{"compound": "AlPt2Y", "space_group": "R-3m", "system": "(11-20) surface plane, 6.5 Å film", "method": "HSE06", "density of states N(E) averaged over approximately E_F ± 0.2 eV [states/eV per atom]": 0.413}
{"compound": "FeGeO3 clinopyroxene", "space_group": "C2/c", "system": "(110) surface, 13.0 Å film", "method": "PBEsol", "surface energy γ [J m-2]": 0.8}